First-principles data

Within MACE-MPA-0 (machine-learned potential), Si2CSn in I-42d is found to have a bulk modulus B of 88 GPa.

GaIn3Sb4 in P-43m, No. 215 was studied in LDA, where its bulk modulus B equals 49 GPa.

Within MACE-MPA-0 (machine-learned potential), NaRbO2 in Pmmn, No. 59 is found to have a bulk modulus B of 32 GPa.

Within PBE, Ta3Ge2Si4 in C222 is found to have a bulk modulus B of 173 GPa.